First-principles data

According to r2SCAN meta-GGA, substitutional Sn solute on the Pt site at a coherent (111) twin boundary in Pt (platinum) [Fm-3m] (remark: this method missed its lab check) has a change in the fault energy per 1% of sites (estimated for a dilute random solution) of -2.7 mJ/m².
At the r2SCAN meta-GGA level, substitutional Ta solute on the Rh site at a coherent (111) twin boundary in Rh (rhodium) [Fm-3m] (remark: this method missed its lab check) shows a change in the fault energy per 1% of sites (estimated for a dilute random solution) of -8.4 mJ/m².
At the r2SCAN meta-GGA level, La_Cu at the (111) intrinsic stacking fault in Cu (copper) [Fm-3m] (remark: this method missed its lab check) shows a change in the fault energy per 1% of sites (estimated for a dilute random solution) of -9.7 mJ/m².
According to r2SCAN meta-GGA, substitutional Pt solute on the Ru site at the (0001) deformation fault (I2) in Ru (ruthenium) [P6_3/mmc] (remark: this method missed its lab check) has a change in the fault energy per 1% of sites (estimated for a dilute random solution) of -16.0 mJ/m².
According to r2SCAN meta-GGA, Rh on Ag's site at the intrinsic stacking fault on (111) in Ag [Fm-3m] (remark: this method missed its lab check) has a change in the fault energy per 1% of sites (estimated for a dilute random solution) of 2.1 mJ/m².
According to r2SCAN (VASP), La_Al at the (111) intrinsic stacking fault in Al (aluminum) [Fm-3m] (remark: this method missed its lab check) has a change in the fault energy per 1% of sites (estimated for a dilute random solution) of -33.6 mJ/m².